First-principles data

Q: What does r2SCAN with spin-orbit coupling give for AgAlTe2 (I-42d)?
A: The overall share of the valence edge's spins on one axis in r2SCAN is 50 %, the spin splitting at the conduction edge in r2SCAN is 0.000 meV, the linear coefficient of the conduction edge's spin splitting in r2SCAN is 0.06 eV Å, the share of Rashba's pattern in the conduction edge's spins in r2SCAN is 0.00 %, the share of the conduction edge's spins on one axis in r2SCAN is 50 % and the overall share of the conduction edge's spins on one axis in r2SCAN is 50 %.

Q: What does r2SCAN with spin-orbit coupling give for tetragonal BeHgSe2 (I-42d, No. 122)?
A: The overall share of the valence edge's spins on one axis in r2SCAN is 50 %, the spin splitting at the conduction edge in r2SCAN is 0.000 meV, the linear coefficient of the conduction edge's spin splitting in r2SCAN is 0.03 eV Å, the share of Rashba's pattern in the conduction edge's spins in r2SCAN is 0.00 % and the valley splitting of the valence edge in r2SCAN is 0.000 meV.

Q: What does r2SCAN with spin-orbit coupling give for monoclinic Ag2In2STe3 (C2, No. 5)?
A: The overall share of the valence edge's spins on one axis in r2SCAN is 71 %, the spin splitting at the conduction edge in r2SCAN is 8 meV, the linear coefficient of the conduction edge's spin splitting in r2SCAN is 0.72 eV Å, the share of Rashba's pattern in the conduction edge's spins in r2SCAN is 91 %, the share of the conduction edge's spins on one axis in r2SCAN is 79 % and the overall share of the conduction edge's spins on one axis in r2SCAN is 79 %.

Q: What does r2SCAN with spin-orbit coupling give for tetragonal CuGaTe4Zn2 (I-42m, No. 121)?
A: The overall share of the valence edge's spins on one axis in r2SCAN is 50 %, the spin splitting at the conduction edge in r2SCAN is 0.000 meV, the linear coefficient of the conduction edge's spin splitting in r2SCAN is 0.01 eV Å, the share of Rashba's pattern in the conduction edge's spins in r2SCAN is 0.00 % and the valley splitting of the valence edge in r2SCAN is 0.000 meV.